Calculations on the gas-phase reaction SiMe2(OMe)2 + NH3 → SiMe2(NH2)(OMe) + MeOH with transition-state theory on CCSD(T)//PBE0-D3(BJ) (remark: not checked against measurements; the barrier from the reactants' complex may be much higher) yield a log10 of the rate per molecule in s⁻¹ under 100 Pa of the co-reactant (200 °C) of -13.2, a log10 of the rate per molecule in s⁻¹ under 100 Pa of the co-reactant (300 °C) of -10.5 and a log10 of the rate per molecule in s⁻¹ under 100 Pa of the co-reactant (400 °C) of -8.5. Calculations on the gas-phase reaction NiI2 + H2 → NiHI + HI with transition-state theory on PBE0-D3(BJ) (remark: not checked against measurements; the saddle lies below the separated products; oxidative addition wasn't searched) yield a log10 of the rate per molecule in s⁻¹ under 100 Pa of the co-reactant (200 °C) of -8.1, a log10 of the rate per molecule in s⁻¹ under 100 Pa of the co-reactant (300 °C) of -5.1 and a log10 of the rate per molecule in s⁻¹ under 100 Pa of the co-reactant (400 °C) of -3.3. Calculations on the gas-phase reaction Si(OMe)4 + NH3 → Si(NH2)(OMe)3 + MeOH with transition-state theory on r2SCAN-D4//PBE0-D3(BJ) (remark: not checked against measurements; the barrier from the reactants' complex may be much higher) yield a log10 of the rate per molecule in s⁻¹ under 100 Pa of the co-reactant (200 °C) of -10.2, a log10 of the rate per molecule in s⁻¹ under 100 Pa of the co-reactant (300 °C) of -7.9 and a log10 of the rate per molecule in s⁻¹ under 100 Pa of the co-reactant (400 °C) of -6.4. With transition-state theory on CCSD(T)//ωB97M-V, we obtain for the gas-phase reaction Mo(NMe2)4 + HF → MoF(NMe2)3 + HNMe2 (remark: not checked against measurements; the saddle lies below the separated products; the reactants first form a complex; a lower saddle may have been missed; the barrier from the reactants' complex may be much higher) a log10 of the rate per molecule in s⁻¹ under 100 Pa of the co-reactant (200 °C) of 6.7, a log10 of the rate per molecule in s⁻¹ under 100 Pa of the co-reactant (300 °C) of 6.0 and a log10 of the rate per molecule in s⁻¹ under 100 Pa of the co-reactant (400 °C) of 5.6. Calculations on the gas-phase reaction PdCp(allyl) + HF → Pd(allyl)F + CpH with transition-state theory on PBE0-D3(BJ) (remark: not checked against measurements; the saddle lies below the separated products; the barrier from the reactants' complex may be much higher) yield a log10 of the rate per molecule in s⁻¹ under 100 Pa of the co-reactant (200 °C) of -2.8, a log10 of the rate per molecule in s⁻¹ under 100 Pa of the co-reactant (300 °C) of -0.8 and a log10 of the rate per molecule in s⁻¹ under 100 Pa of the co-reactant (400 °C) of 0.2. With transition-state theory on PBE0-D3(BJ), we obtain for the gas-phase reaction Mo(EtCp)(CO)2(NO) + NH3 → Mo(NH2)(CO)2(NO) + EtCpH (remark: not checked against measurements; the saddle lies below the separated products; the barrier from the reactants' complex may be much higher) a log10 of the rate per molecule in s⁻¹ under 100 Pa of the co-reactant (200 °C) of -15.2, a log10 of the rate per molecule in s⁻¹ under 100 Pa of the co-reactant (300 °C) of -12.1 and a log10 of the rate per molecule in s⁻¹ under 100 Pa of the co-reactant (400 °C) of -10.0. Calculations on the gas-phase reaction WO2I2 + SiH4 → WO2HI + SiH3I with transition-state theory on CCSD(T)//PBE0-D3(BJ) (remark: not checked against measurements) yield a log10 of the rate per molecule in s⁻¹ under 100 Pa of the co-reactant (200 °C) of -10.2, a log10 of the rate per molecule in s⁻¹ under 100 Pa of the co-reactant (300 °C) of -7.9 and a log10 of the rate per molecule in s⁻¹ under 100 Pa of the co-reactant (400 °C) of -6.3. With transition-state theory on CCSD(T)//PBE0-D3(BJ), we obtain for the gas-phase reaction Ti(OMe)4 + HF → TiF(OMe)3 + MeOH (remark: not checked against measurements; the reactants first form a complex; the barrier from the reactants' complex may be much higher) a log10 of the rate per molecule in s⁻¹ under 100 Pa of the co-reactant (200 °C) of 4.9, a log10 of the rate per molecule in s⁻¹ under 100 Pa of the co-reactant (300 °C) of 4.6 and a log10 of the rate per molecule in s⁻¹ under 100 Pa of the co-reactant (400 °C) of 4.3. With transition-state theory on ωB97M(2)//PBE0-D3(BJ), we obtain for the gas-phase reaction Ru(EtCp)(dmpd) + HF → Ru(EtCp)F + Hdmpd (dmpd: 2,4-dimethylpentadienyl) (remark: not checked against measurements; the saddle lies below the separated products; the barrier from the reactants' complex may be much higher) a log10 of the rate per molecule in s⁻¹ under 100 Pa of the co-reactant (200 °C) of -10.1, a log10 of the rate per molecule in s⁻¹ under 100 Pa of the co-reactant (300 °C) of -6.5 and a log10 of the rate per molecule in s⁻¹ under 100 Pa of the co-reactant (400 °C) of -4.1. Calculations on the gas-phase reaction Zn(OEt)2 + H2S → Zn(OEt)(SH) + EtOH with transition-state theory on r2SCAN-D4//PBE0-D3(BJ) (remark: not checked against measurements; the reactants first form a complex; the barrier from the reactants' complex may be much higher) yield a log10 of the rate per molecule in s⁻¹ under 100 Pa of the co-reactant (200 °C) of 5.3, a log10 of the rate per molecule in s⁻¹ under 100 Pa of the co-reactant (300 °C) of 4.8 and a log10 of the rate per molecule in s⁻¹ under 100 Pa of the co-reactant (400 °C) of 4.4. With transition-state theory on ωB97M-V//PBE0-D3(BJ), we obtain for the gas-phase reaction Zr(MeCp)2Me(OMe) + H2O → Zr(MeCp)2(OH)(OMe) + CH4 (remark: not checked against measurements; the barrier from the reactants' complex may be much higher) a log10 of the rate per molecule in s⁻¹ under 100 Pa of the co-reactant (200 °C) of -3.5, a log10 of the rate per molecule in s⁻¹ under 100 Pa of the co-reactant (300 °C) of -2.5 and a log10 of the rate per molecule in s⁻¹ under 100 Pa of the co-reactant (400 °C) of -1.8. With transition-state theory on r2SCAN-D4//PBE0-D3(BJ), we obtain for the gas-phase reaction TiCp2Cl2 + H2 → TiCpHCl2 + CpH (remark: not checked against measurements) a log10 of the rate per molecule in s⁻¹ under 100 Pa of the co-reactant (200 °C) of -14.0, a log10 of the rate per molecule in s⁻¹ under 100 Pa of the co-reactant (300 °C) of -10.8 and a log10 of the rate per molecule in s⁻¹ under 100 Pa of the co-reactant (400 °C) of -8.6. With transition-state theory on r2SCAN-D4//PBE0-D3(BJ), we obtain for the gas-phase reaction MoO2Br2 + SiH4 → MoO2HBr + SiH3Br (remark: not checked against measurements) a log10 of the rate per molecule in s⁻¹ under 100 Pa of the co-reactant (200 °C) of -9.1, a log10 of the rate per molecule in s⁻¹ under 100 Pa of the co-reactant (300 °C) of -7.0 and a log10 of the rate per molecule in s⁻¹ under 100 Pa of the co-reactant (400 °C) of -5.5. Calculations on the gas-phase reaction RuCp(dmpd) + H2 → Ru(dmpd)H + CpH (dmpd: 2,4-dimethylpentadienyl) with transition-state theory on r2SCAN-D4//PBE0-D3(BJ) (remark: not checked against measurements; the saddle lies below the separated products; oxidative addition wasn't searched) yield a log10 of the rate per molecule in s⁻¹ under 100 Pa of the co-reactant (200 °C) of -20.9, a log10 of the rate per molecule in s⁻¹ under 100 Pa of the co-reactant (300 °C) of -15.5 and a log10 of the rate per molecule in s⁻¹ under 100 Pa of the co-reactant (400 °C) of -11.7. Calculations on the gas-phase reaction SiMe(NMe2)3 + HF → SiMeF(NMe2)2 + HNMe2 with transition-state theory on ωB97M-V//PBE0-D3(BJ) (remark: not checked against measurements; the barrier from the reactants' complex may be much higher) yield a log10 of the rate per molecule in s⁻¹ under 100 Pa of the co-reactant (200 °C) of -0.3, a log10 of the rate per molecule in s⁻¹ under 100 Pa of the co-reactant (300 °C) of 0.1 and a log10 of the rate per molecule in s⁻¹ under 100 Pa of the co-reactant (400 °C) of 0.4. Calculations on the gas-phase reaction SiEt4 + H2S → SiEt3(SH) + C2H6 with transition-state theory on CCSD(T)//PBE0-D3(BJ) (remark: not checked against measurements; the barrier from the reactants' complex may be much higher) yield a log10 of the rate per molecule in s⁻¹ under 100 Pa of the co-reactant (200 °C) of -21.2, a log10 of the rate per molecule in s⁻¹ under 100 Pa of the co-reactant (300 °C) of -17.0 and a log10 of the rate per molecule in s⁻¹ under 100 Pa of the co-reactant (400 °C) of -14.0. Calculations on the gas-phase reaction SnMe(NMe2)3 + NH3 → SnMe(NH2)(NMe2)2 + HNMe2 with transition-state theory on CCSD(T)//PBE0-D3(BJ) (remark: not checked against measurements; the barrier from the reactants' complex may be much higher) yield a log10 of the rate per molecule in s⁻¹ under 100 Pa of the co-reactant (200 °C) of -3.6, a log10 of the rate per molecule in s⁻¹ under 100 Pa of the co-reactant (300 °C) of -2.6 and a log10 of the rate per molecule in s⁻¹ under 100 Pa of the co-reactant (400 °C) of -1.8. With transition-state theory on ωB97M(2)//PBE0-D3(BJ), we obtain for the gas-phase reaction ScEt3 + NH3 → ScEt2(NH2) + C2H6 (remark: not checked against measurements; the reactants first form a complex; the barrier from the reactants' complex may be much higher) a log10 of the rate per molecule in s⁻¹ under 100 Pa of the co-reactant (200 °C) of 6.8, a log10 of the rate per molecule in s⁻¹ under 100 Pa of the co-reactant (300 °C) of 6.0 and a log10 of the rate per molecule in s⁻¹ under 100 Pa of the co-reactant (400 °C) of 5.5. With transition-state theory on r2SCAN-D4//PBE0-D3(BJ), we obtain for the gas-phase reaction SiMe(NMe2)3 + NH3 → Si(NH2)(NMe2)3 + CH4 (remark: not checked against measurements; the barrier from the reactants' complex may be much higher) a log10 of the rate per molecule in s⁻¹ under 100 Pa of the co-reactant (200 °C) of -22.4, a log10 of the rate per molecule in s⁻¹ under 100 Pa of the co-reactant (300 °C) of -18.1 and a log10 of the rate per molecule in s⁻¹ under 100 Pa of the co-reactant (400 °C) of -15.1. Calculations on the gas-phase reaction Y(Me-amd)3 + H2O → Y(OH)(Me-amd)2 + HMe-amd (Me-amd: N,N'-dimethylacetamidinato) with transition-state theory on r2SCAN-D4//PBE0-D3(BJ) (remark: not checked against measurements; the saddle lies below the separated products; the reactants first form a complex; the barrier from the reactants' complex may be much higher; at the collision or kT/h limit) yield a log10 of the rate per molecule in s⁻¹ under 100 Pa of the co-reactant (200 °C) of 7.0 and a log10 of the rate per molecule in s⁻¹ under 100 Pa of the co-reactant (300 °C) of 6.9. With transition-state theory on PBE0-D3(BJ), we obtain for the gas-phase reaction Sr(Me-amd)2 + H2O → Sr(OH)(Me-amd) + HMe-amd (Me-amd: N,N'-dimethylacetamidinato) (remark: not checked against measurements; the saddle lies below the separated products; the reactants first form a complex; the barrier from the reactants' complex may be much higher) a log10 of the rate per molecule in s⁻¹ under 100 Pa of the co-reactant (200 °C) of 5.4, a log10 of the rate per molecule in s⁻¹ under 100 Pa of the co-reactant (300 °C) of 6.1 and a log10 of the rate per molecule in s⁻¹ under 100 Pa of the co-reactant (400 °C) of 6.6. Calculations on the gas-phase reaction Ti(OEt)4 + H2O → Ti(OH)(OEt)3 + EtOH with transition-state theory on ωB97M(2)//PBE0-D3(BJ) (remark: not checked against measurements; the saddle lies below the separated products; the barrier from the reactants' complex may be much higher) yield a log10 of the rate per molecule in s⁻¹ under 100 Pa of the co-reactant (200 °C) of 0.0, a log10 of the rate per molecule in s⁻¹ under 100 Pa of the co-reactant (300 °C) of 0.3 and a log10 of the rate per molecule in s⁻¹ under 100 Pa of the co-reactant (400 °C) of 0.5. Calculations on the gas-phase reaction MoO2F2 + SiH4 → MoO2HF + SiH3F with transition-state theory on CCSD(T)//PBE0-D3(BJ) (remark: not checked against measurements) yield a log10 of the rate per molecule in s⁻¹ under 100 Pa of the co-reactant (200 °C) of -4.0, a log10 of the rate per molecule in s⁻¹ under 100 Pa of the co-reactant (300 °C) of -2.8 and a log10 of the rate per molecule in s⁻¹ under 100 Pa of the co-reactant (400 °C) of -2.0. With transition-state theory on ωB97M-V//PBE0-D3(BJ), we obtain for the gas-phase reaction RuCp(allyl)(CO) + H2 → Ru(allyl)H(CO) + CpH (remark: not checked against measurements; the saddle lies below the separated products; oxidative addition wasn't searched) a log10 of the rate per molecule in s⁻¹ under 100 Pa of the co-reactant (200 °C) of -18.4, a log10 of the rate per molecule in s⁻¹ under 100 Pa of the co-reactant (300 °C) of -14.4 and a log10 of the rate per molecule in s⁻¹ under 100 Pa of the co-reactant (400 °C) of -11.5.